α-Si3N4 in P31c, C substituting for N (site 3 of 4), 1 in 16 by PBE+D3(BJ) → total spin moment per cell 1 Bohr magnetons, largest single-site spin moment (m<sub>max</sub>) 0.364 Bohr magnetons
cubic CdF<sub>3</sub>Rb in Pm-3m, no. 221, neutral Rb monovacancy (V<sub>Rb</sub>), 40-site supercell by LDA (remark: doubtful) → total spin moment per cell 0.001 Bohr magnetons, largest single-site spin moment (m<sub>max</sub>) 0.000 Bohr magnetons
Al<sub>3</sub>As<sub>2</sub>Sb in P3m1, no. 156, neutral Sb monovacancy (V<sub>Sb</sub>) (site 2 of 2), 36-site supercell by PBE0 (remark: doubtful) → total spin moment per cell 0.985 Bohr magnetons
theta-Al<sub>2</sub>O<sub>3</sub>, neutral Al monovacancy (V<sub>Al</sub>) (6-fold site), 30-site supercell by PBE+D3(BJ) → total spin moment per cell 3 Bohr magnetons, largest single-site spin moment (m<sub>max</sub>) 0.438 Bohr magnetons
MoO<sub>3</sub>, substitutional Ta on the Mo site (Ta<sub>Mo</sub>) in a sheet, 25% Ta doping by PBE → total spin moment per cell 1 Bohr magnetons, largest single-site spin moment (m<sub>max</sub>) 0.555 Bohr magnetons
AlInN<sub>2</sub> in P3m1, no. 156, neutral Al monovacancy (V<sub>Al</sub>) (site 2 of 2), 32-site supercell by PBEsol (remark: doubtful: the moment doesn't fit the electron count, so bands are partly filled on this k-mesh) → total spin moment per cell 2.438 Bohr magnetons, largest single-site spin moment (m<sub>max</sub>) 0.418 Bohr magnetons
HfSe<sub>4</sub>Sn in P-3m1, no. 164, substitutional I on the Se site (I<sub>Se</sub>) (next to 3 Hf), substituted fraction x = 1/16 by WC (remark: doubtful) → total spin moment per cell 0.332 Bohr magnetons, largest single-site spin moment (m<sub>max</sub>) 0.073 Bohr magnetons
GeN<sub>4</sub>Si<sub>2</sub> in P2<sub>1</sub>/m, no. 11, substitutional C on the N site (C<sub>N</sub>) (site 2 of 4), substituted fraction x = 1/16 by MS2 → total spin moment per cell 1 Bohr magnetons, largest single-site spin moment (m<sub>max</sub>) 0.364 Bohr magnetons